Calculated properties

brownmillerite In2Sr2O5 (Ima2, no. 46) / HSE06 / calculated largest Eg near the Fermi energy 2.319 eV / calculated energy gap between occupied and unoccupied states 2.319 eV
In2YCsCl6 (R3, no. 146) / PBEsol (remark: doubtful: it relaxed to a cell whose proportions differ from the given one's by over 8%) / calculated largest Eg near the Fermi energy 3.316 eV / calculated energy gap between occupied and unoccupied states 3.316 eV
KHTeOF4 (P2_1, no. 4), neutral F vacancy defect (VF) (site 3 of 4), 32 atoms per supercell / TM / calculated largest Eg near the Fermi energy 2.789 eV / calculated energy gap between occupied and unoccupied states 1.079 eV
SiGe (P-4m2), C substituting for Ge (next to 2 Ge and 2 Si), 1 in 32 / r²SCAN / calculated largest Eg near the Fermi energy 0.596 eV / calculated energy gap between occupied and unoccupied states 0.596 eV; vs experiment: Si0.5Ge0.5 (alloy, amorphous): optical gap = 1.45 eV (film, hydrogenated a-Si,Ge:H, about 50 at.% Ge, glow discharge, Tauc plot)
ordered Ga1.5Al1.5BP4 (R3m, no. 160), substitutional N on the P site (NP) (site 1 of 8), site fraction 1/24 / PBEsol / calculated largest Eg near the Fermi energy 0.777 eV / calculated energy gap between occupied and unoccupied states 0.777 eV
ordered AlAs0.8Sb0.2 (Cm, no. 8), neutral Sb vacancy defect (VSb), 50 atoms per supercell / r²SCAN+D4 / calculated largest Eg near the Fermi energy 0.512 eV / calculated energy gap between occupied and unoccupied states 0.512 eV
ordered In0.125Ga0.875Te0.25Se0.75 (P3m1, no. 156) / HSE06+D3(BJ) / calculated largest Eg near the Fermi energy 0.724 eV / calculated energy gap between occupied and unoccupied states 0.724 eV
ZnBe2Te3 (Cc, no. 9), substitutional Cu on the Zn site (CuZn), site fraction 1/6 / HSE06 / calculated largest Eg near the Fermi energy 2.582 eV / calculated energy gap between occupied and unoccupied states 0.000 eV
ordered Cs0.75Rb0.25Br (Cmmm, no. 65), substitutional Cl on the Br site (ClBr) (next to 5 Cs and 1 Rb), site fraction 1/16 / HSEsol / calculated largest Eg near the Fermi energy 5.291 eV / calculated energy gap between occupied and unoccupied states 5.291 eV
ordered Ga0.25Al0.75P0.75As0.25 (Amm2, no. 38), neutral P on the Ga site (PGa), 32 atoms per supercell / DSH / calculated largest Eg near the Fermi energy 0.957 eV / calculated energy gap between occupied and unoccupied states 0.367 eV
HfCaO3 (Cmcm, no. 63), substitutional La on the Ca site (LaCa) (4-fold site), site fraction 1/8 / HSE06 / calculated largest Eg near the Fermi energy 5.639 eV / calculated energy gap between occupied and unoccupied states 0.000 eV
CdSn2I6 (C2/m), neutral I vacancy (next to 2 Cd and 1 Sn), 27-atom cell / rVV10 / calculated largest Eg near the Fermi energy 0.998 eV / calculated energy gap between occupied and unoccupied states 0.000 eV